Computed values

At the r2SCAN+D4 level, triclinic AlHg3I4 in P-1 shows a magnetic moment per atom of 0.00 μ_B/atom.